Computed values

Within r²SCAN, AsGe3Ir4Sr2 (P-4m2) is found to have an electrons per atom (filled shells, Ir 5d) of 8.2, a band centre from the Fermi level (filled shells, Ir 5d) of -2.96 eV, an electrons per atom (filled shells, Ge 4s) of 1.5, a band centre from the Fermi level (filled shells, Ge 4s) of -9.41 eV, an electrons per atom (filled shells, Ge 4p) of 2.9 and a band centre from the Fermi level (filled shells, Ge 4p) of -3.94 eV.

FeIr5Mg2Si2 (P4/mbm) was studied in r²SCAN, where its states at the Fermi level per eV per atom of its element (Fe 3d) equals 0.16, its states at the Fermi level per eV per atom of its element (Ir 5d) equals 0.29 and its states at the Fermi level per eV per atom of its element (Si 3p) equals 0.14.

Within r2SCAN+rVV10 shifted to the HSE06 gap, C12H16K2N12O16Zn (C2/m) is found to have a refractive index at 589 nm (perpendicular to the ab plane) of 1.48, a refractive index at 589 nm (along b) of 1.79 and a refractive index at 589 nm (along a) of 1.81.

Within r2SCAN+U+rVV10, MgMn4Cr2O12 (C2) is found to have a quadrupole coupling size (Cr) of 11.8 MHz and a highest NQR line (Cr) of 5.97 MHz.

Within r2SCAN+U, Rb2BaFeO4 (I-4) is found to have an electron mass (in the ab plane) of 4.0 m_e and an electron mass (along c) of 13 m_e.

In3PdPtTi3 (P-6) was studied in r²SCAN, where its magnetisation equals 0.045 T and its spin polarisation at Fermi level equals 13 %.

FeLa2O6Sn (R-3) was studied in r2SCAN+U shifted to the HSE06 gap, where its refractive index at 589 nm (across c) equals 2.18 and its refractive index at 589 nm (along c) equals 2.13.

Cs3NaCu2Cl6 (P-3m1) was studied in r2SCAN+rVV10, where its mean Bader charge (Cs) equals 0.87 e, its mean Bader charge (Na) equals 0.88 e, its mean Bader charge (Cu) equals 0.56 e and its mean Bader charge (Cl) equals -0.77 e.

Cl6RbSbSr (P312) was studied in r2SCAN+rVV10, where its electron density of states mass equals 1.9 m_e, its effective density of conduction states at 300 K equals 6.8e+19 per cm³, its distance to the next conduction band equals 0.22 eV, its hole mass equals 8.8 m_e, its hole density of states mass equals 8.8 m_e and its effective density of valence states at 300 K equals 6.6e+20 per cm³.

Within r2SCAN+rVV10, As2EuIn2 (P6_3/mmc) is found to have a states at the Fermi level of 0.021 per eV per atom.

Co2RhPt (P4/mmm) was studied in r²SCAN, where its sizes of spin moments (with spin-orbit coupling, Co) equals 2.21 μB, its sizes of spin moments (with spin-orbit coupling, Rh) equals 0.95 μB, its sizes of spin moments (with spin-orbit coupling, Pt) equals 0.35 μB and its net spin moment (with spin-orbit coupling) equals 5.45 μB per formula unit.

Within r²SCAN, Cu4PdPt (F-43m) is found to have a states at the Fermi level of 0.31 per eV per atom.